Within r2SCAN, Ni3PdAl4Pb4 in P-43m, no. 215 is found to have a D_calc of 8.814 g/cm³, an average nearest-neighbor distance of 2.633 angstrom, an a of 6.124 angstrom, an average nearest-neighbor distance around Ni (CN = 8) of 2.635 angstrom and an average nearest-neighbor distance around Pd (CN = 8) of 2.704 angstrom.
Ca2ZnCu11Ge4 in I4/mmm, no. 139 was studied in PET-OMat-S (machine-learned potential), where its bulk elastic modulus equals 92 GPa.
Within PBEsol, InZr5N4 in C2/m, no. 12 is found to have an electronic DOS in a window of about ±0.4 eV centered on the Fermi energy of 0.563 states/eV per atom.
The (010) surface of ZrTi2SiO8 in Cmmm (9.7 Å film) was studied in HSE06, where its ionization potential equals 7.77 eV.
Within AM05, Y replacing Ru (Y_Ru) in orthorhombic RuB2 (1 out of 8) (remark: doubtful: it includes the strain energy of another functional's geometry) is found to have a substitution energy of 3.31 eV.
Fe3Co4Ga in P4/mmm, no. 123 was studied in PBEsol+DMFT, where its largest lasting magnetic moment of any d shell in the paramagnetic regime equals 2.512 Bohr magnetons and its largest instantaneous d-shell magnetic moment equals 2.746 Bohr magnetons.
The (001) surface of Sc6AlN7 in C2/m (13.8 Å film) was studied in HSE06, where its ionization potential equals 4.15 eV.
Within HSE06, the (010) surface of Ga4AlP3Sb2 in Cm (4.0 Å film) is found to have a theoretical direct band gap of 2.339 eV.
VW2GeSi5 in Fmm2, no. 42 was studied in r²SCAN+rVV10, where its electronic DOS in a window of about ±0.2 eV centered on the Fermi energy equals 0.308 states/eV per atom.
Within vdW-DF3-opt1, I replacing Te (I_Te) (site 1 of 3) in Y3GeTe2 in C2/m, no. 12 (1 out of 12) is found to have an electronic DOS in a window of about ±0.4 eV centered on the Fermi energy of 0.364 states/eV per atom.
A neutral Ga monovacancy (V_Ga) (next to 8 Ga, 2 Hf and 2 Zr) in ordered Hf0.5Zr0.5Ga3 in P4/mmm, no. 123 (32-atom host supercell) was studied in TM, where its electronic DOS in a window of about ±0.4 eV centered on the Fermi energy equals 0.367 states/eV per atom.
Within HSE06, the CsO4Br(001) surface in I4_1/amd, no. 141 (thickness t = 14.8 Å) is found to have a theoretical direct band gap of 5.899 eV.
the RbSnInCl6(11-20) surface in P312, no. 149 (thickness t = 10.6 Å) was studied in r2SCAN, where its ionization potential equals 6.98 eV.
Cs2Rb4Au6Sb3As in Pm was studied in AM05, where its E_mix (ref. CsRb2Au3Sb2 and CsRb2Au3As2, both R-3m) equals 1.624 meV atom⁻¹.
Within r2SCAN, Zn replacing Fe (Zn_Fe) in FeMnAl2 in P4/mmm, no. 123 (1 out of 8) (remark: doubtful) is found to have an electronic DOS in a window of about ±0.4 eV centered on the Fermi energy of 0.504 states/eV per atom, a spin polarization around the Fermi energy of -38.30 %, a net spin magnetisation per cell of 27.54 Bohr magnetons and a largest local spin magnetic moment μ_spin of 3.566 Bohr magnetons.
Within MVS, the ordered Mg1.5Zn0.5Au(101) surface in P4/mmm, no. 123 (thickness t = 9.4 Å) is found to have a theoretical VBM–CBM gap of 0.00 eV.
A neutral Se antisite on the S site (Se_S) (site 2 of 2) in a sheet of Pt3TeS4Se (36-atom host supercell) was studied in r2SCAN (remark: doubtful), where its EA equals 3.96 eV.
A neutral Hg monovacancy (V_Hg) (next to 2 S and 2 Te) in MgHg2STe2 in Cm, no. 8 (vs. pure elements, 36 atoms/cell) was studied in r²SCAN+D3(BJ)-ATM+SOC (remark: doubtful: it includes the strain energy of another functional's geometry), where its formation energy equals 1.67 eV.
Within LDA, Al replacing Ge (Al_Ge) in A15 Cr3Ge (1 out of 8) is found to have an electronic DOS in a window of about ±0.4 eV centered on the Fermi energy of 0.716 states/eV per atom.
BaLaAuTe3 in P2_1/m, no. 11 was studied in PBEsol, where its a equals 9.310 angstrom, its unit-cell parameter b equals 4.514 angstrom and its c lattice constant equals 9.992 angstrom.
MnFePt3Ni3 in Pmmm, no. 47 was studied in r2SCAN, where its electronic DOS in a window of about ±0.4 eV centered on the Fermi energy equals 0.503 states/eV per atom, its spin polarization around the Fermi energy equals -24.41 % and its largest local spin magnetic moment μ_spin equals 3.899 Bohr magnetons.
Within r2SCAN, a neutral Ge monovacancy (V_Ge) (4-fold site) in Ba2Zn4InGe3 in P-4m2, no. 115 (30-atom host supercell) is found to have an electronic DOS in a window of about ±0.4 eV centered on the Fermi energy of 0.296 states/eV per atom.
MgGa5 in R32, no. 155 was studied in PBEsol (remark: doubtful), where its electronic DOS in a window of about ±0.4 eV centered on the Fermi energy equals 0.350 states/eV per atom.
Within HSE06, Rb2MgCrH6 in P-3m1 (remark: doubtful: two programs disagree under PBEsol) is found to have a largest local spin magnetic moment μ_spin of 1.587 Bohr magnetons.
Cu replacing Co (Cu_Co) in HfCoSi in P4/nmm, no. 129 (1 out of 8) was studied in PBEsol, where its substitution energy equals 0.94 eV.
Zn replacing Al (Zn_Al) (4-fold site) in LuAl3C3 in P6_3/mmc, no. 194 (4.17% Zn doping) was studied in PBEsol (remark: doubtful: the cells may differ in a second way, such as a distortion that only some of them made, so their differences needn't come from the stated change), where its theoretical largest energy gap near the Fermi level equals 0.244 eV.
the LaPtGe3(100) surface in I4mm, no. 107 (thickness t = 6.7 Å) was studied in PBEsol, where its specific surface energy equals 0.94 J m-2.
the La3Pd(100) surface in Pnma, no. 62 (thickness t = 7.2 Å) was studied in r2SCAN, where its electronic DOS in a window of about ±0.2 eV centered on the Fermi energy equals 1.226 states/eV per atom.
Within r²SCAN+SOC, Cd replacing Ga (Cd_Ga) in TlSe-type In0.5Ga0.5Se (1 out of 8) is found to have an electronic DOS in a window of about ±0.4 eV centered on the Fermi energy of 0.218 states/eV per atom.
the L21 TiCu2Al(110) surface (thickness t = 6.3 Å) was studied in HISS, where its electronic DOS in a window of about ±0.2 eV centered on the Fermi energy equals 0.525 states/eV per atom.
KRb4AuO2Te in P4/mmm, no. 123 was studied in MACE-MPA-0 (machine-learned potential), where its stiffness matrix element C44 equals 8.44 GPa, its maximum phonon frequency at Γ (simulation cell) equals 516.1 cm⁻¹, its E_mix (ref. K5AuO2Te and Rb5AuO2Te, both P4/mmm) equals 5.530 meV atom⁻¹, its Hill-averaged Poisson ratio equals 0.294, its v_L (polycrystal) equals 3.018 km/s and its S-wave velocity of the polycrystalline material equals 1.630 km/s.
Within vdW-DF-cx, a neutral Ge monovacancy (V_Ge) in PtNi3GeSi3 in R3, no. 146 (32-atom host supercell) is found to have an electronic DOS in a window of about ±0.4 eV centered on the Fermi energy of 0.364 states/eV per atom.